Calculations on CuIrHfSc [F-43m] with rSCAN yield a density of states within about 0.2 eV of the Fermi energy of 0.633 states/eV per atom and an average v_F of 4.211 10⁵ m/s. With GGA-PBEsol, we obtain for Hf3MgP4 [Pm-3m] a density of states within about 0.2 eV of the Fermi energy of 0.275 states/eV per atom. Calculations on Hf4C2SbTe [P-6m2] with LDA yield a density of states within about 0.2 eV of the Fermi energy of 0.345 states/eV per atom. With optPBE-vdW, we obtain for CoZn [Pm-3m] a density of states within about 0.2 eV of the Fermi energy of 1.513 states/eV per atom, an average v_F of 2.049 10⁵ m/s, a near-E_F spin polarization of -80.44 %, a G_VRH of 54.75 GPa, a modulus of elasticity (Hill average) of 146.7 GPa and a c11 of 173.2 GPa. Calculations on AuHf [P4/mmm] with r²SCAN yield a density of states within about 0.2 eV of the Fermi energy of 0.948 states/eV per atom, an average v_F of 5.608 10⁵ m/s, a Drude ħω_p (rms average over x, y and z) of 6.933 eV, an in-plane Drude plasma frequency of 7.292 eV, an ω_p ∥ c of 6.153 eV and a ⟨ρλ⟩ (orientational average) of 6.688 10⁻¹⁶ Ω m². Calculations on Si2Al [P4/mmm] with GGA-PBEsol yield a density of states within about 0.2 eV of the Fermi energy of 0.399 states/eV per atom, an average v_F of 10.13 10⁵ m/s, a Drude ħω_p (rms average over x, y and z) of 11.01 eV, an in-plane Drude plasma frequency of 11.02 eV, an ω_p ∥ c of 10.98 eV and a ⟨ρλ⟩ (orientational average) of 5.577 10⁻¹⁶ Ω m². Calculations on ZnFe2NiN [P4/mmm] with GGA-PBEsol yield a density of states within about 0.2 eV of the Fermi energy of 0.751 states/eV per atom, a near-E_F spin polarization of -20.31 %, a G_VRH of 97.48 GPa, a modulus of elasticity (Hill average) of 251.1 GPa, a c11 of 376.0 GPa and a c12 of 87.83 GPa. Calculations on Y2Ni2Ga [Immm] (-1.5% biaxial strain in the (001) plane) with HSE yield a density of states within about 0.2 eV of the Fermi energy of 0.443 states/eV per atom, a strain energy of 4.780 meV/atom and a mean in-plane stress (negative in compression) of -2.756 GPa.